DFT results

Within r2SCAN+rVV10, H2O adsorbed on bare hexagonal La2O3(0001) (coverage 0.83 per nm², intact) is found to have a total Bader charge summed over the adsorbate atoms, net of nuclear charge of -0.03 e and a vacuum-level change caused by the adsorbate of -0.01 eV.
Si2H6 adsorbed at the bare (-111) face of monoclinic HfO2 (non-dissociative adsorption, θ = 0.76 nm⁻²) was studied in r2SCAN+rVV10 (remark: at best metastable, as a reacted form is lower in r2SCAN+rVV10; some Bader basins are ill defined), where its total Bader charge summed over the adsorbate atoms, net of nuclear charge equals 0.18 e.
Mo(C6H6)(CO) adsorbed on the Mo(110) surface precovered with 8.0 × 10^14 O atoms/cm² (A = 1.12 nm²) was studied in rev-vdW-DF2 (remark: the layer rearranges into a higher form than its reference, and a lower one may exist), where its q_Bader(ads) equals -0.65 e, its Δφ on adsorption equals -0.92 eV and its highest harmonic vibrational frequency of the adsorbate equals 3120 1/cm.
Within rev-vdW-DF2, CH2N adsorbed on Al-terminated θ-CuAl2(001) precovered with 8.2 N per nm² (1.46 nm² cell) (remark: the surface itself rearranges; the layer rearranges into a higher form than its reference, and a lower one may exist; the search may have missed a lower arrangement of the layer; may include a further rebuilding of the surface) is found to have a q_Bader(ads) of -2.17 e, a Δφ on adsorption of -0.15 eV and a highest harmonic vibrational frequency of the adsorbate of 2915 1/cm.